First-principles data

Crystal, Symmetry, Functional, Clamped-ion permittivity ε_∞ computed with the r2SCAN functional, expt.
Lu₁₀O₁₁(SeO₃)₄, P1, r2SCAN, 3.68, -
Ca₂AuO₂Cl, R-3m, r2SCAN, 3.93, -
Y₃CHSe₂, P6₃/mmc, r2SCAN, 9.83, -
Cs₂SrBr₂Cl₂, I4/mmm, r2SCAN, 2.54, -
BaPb₂F₆, I4/mmm, r2SCAN, 2.84, -
Ag₂In₂GeSe₆, Cc, r2SCAN, 7.61, -
Zn₃In₂S₆, P3m1, r2SCAN, 7.30, -
AgPa(BO₃)₂, R-3, r2SCAN, 3.84, -
Be₂B₂O₅, Ima2, r2SCAN, 2.75, -
LaTeCl, P4/nmm, r2SCAN, 7.50, -
Rb₂GeBr₆, Fm-3m, r2SCAN, 3.60, -
Ca₃Mg₅Si₄O₁₆, Pm, r2SCAN, 2.75, -
zinc-blende magnesium sulfide, -, r2SCAN, 3.76, "MgS (rock-salt, Fm-3m): electronic permittivity = 5.11"
MgTa₂S₄, Pnnm, r2SCAN, 11.21, -
CsAuO₂, Cmcm, r2SCAN, 3.46, -
Ba3P4O13, P1, r2SCAN, 2.59, -
Na₂CoH₅, P4/mmm, r2SCAN, 3.33, -
Sr₃SnSe₄, R3m, r2SCAN, 7.18, -
Li₅NCl₂, R-3m, r2SCAN, 3.39, -
scheelite-type silver perrhenate, -, r2SCAN, 4.27, -
CsCl-type CsAu, Pm-3m, r2SCAN, 5.33, -
CsAgCl2, P4/nmm, r2SCAN, 2.97, -
Ta₃SI₇, Cm, r2SCAN, 7.68, -
Cs2RbCl3, P-3m1, r2SCAN, 2.71, -